Computed values

## BaAu2PbTe4 (I222)
r²SCAN+SOC results
calculated band-gap energy: 0.00 eV